Calculations on initially bare Si0.5Ge0.5(100), with buckled dimers (p(2×2)), after adsorbing 6.5 HF per nm² (1.23 nm^2 surface supercell) with r2SCAN+rVV10 (remark: a rebuilt layer, which a real surface needn't reach; from a provisional projection; one random arrangement of the alloy) yield an ICOHP_avg of unbroken back bonds to Ge and Si (pre-modification, surface Si that bonds to 1 added H) of -5.36 eV and an average ICOHP per intact back bond to Ge or Si on the modified surface, for surface Si coordinated by 1 added H of -5.61 eV.